chlorine at the asymmetric Σ9 (111)/($\bar{1}$$\bar{1}$5)[1$\bar{1}$0] tilt boundary in face-centered cubic copper, most favorable segregation site, 1 solute per 1.00 nm²
functional: DFT (r2SCAN)
nearest Cu neighbour distance from the Cl solute: 2.43 angstrom
Bader partial charge of the Cl impurity atom: -0.63 e
site volume of the Cl solute from Voronoi tessellation: 13.9 Å^3